First-principles data

CeBr3 (space group P6_3/m) was studied in r²SCAN, where its magnetic moment equals 0.25 μB/atom.

RuO4 (space group C2/c) ([100] axis strained uniaxially by +1.5%) was studied in r²SCAN+D3(BJ), where its V/N equals 14.7 Å³ per atom.